{"formula": "TlAsS2", "sg": "Cc", "xc": "r2SCAN meta-GGA", "calculated bandgap [eV]": 1.79, "experiment": "TlAsS2 (lorandite, P21/c): band gap 1.8 eV"}
{"formula": "BaBiScHfS6", "sg": "Pc", "xc": "HSEsol", "net spin moment [μB per atom]": 0.00}
{"formula": "CeNiPb", "sg": "#216", "xc": "r2SCAN meta-GGA", "modulus of elasticity in shear [GPa]": 44, "E [GPa]": 112}
{"formula": "NbMoO4", "sg": "P212121", "case": "gap: own, wavelength: 589, thickness: 30", "xc": "r2SCAN+U with independent particles and r2SCAN+U's gap", "α(589 nm) [per μm]": 9.47, "photovoltaic efficiency limit for an absorber thickness of 30 nm [%]": 12.2, "electronic contribution to the relative permittivity at the independent-particle level": 6.65}